Computed values

Within PBEsol on HSE06 geometries, Si on La's site next to Y on La's site in hexagonal La2O3 (P-3m1) (charge 0, spin 1/2, about Cs symmetry, nucleus: La with 7 O at 2.35 to 2.75 Å, 6.64 Å from the atom with the most spin, mean of 2 alike) (remark: this charge is never the stable one; the isotropic part lacks core polarization) is found to have an isotropic ¹³⁹La hyperfine coupling a of 14.8 MHz and an axial ¹³⁹La hyperfine coupling b (A∥ = a + 2b) of -0.23 MHz.